Computed values

| Compound | Space group | System | Functional | Electronic DOS in a window of about ±0.2 eV centered on the Fermi energy [states/eV per atom] |
|---|---|---|---|---|
| In5P2Sb3(0 1 0) surface | Immm, orthorhombic | 11.5-Å-thick slab | r²SCAN+SOC | 0.332 |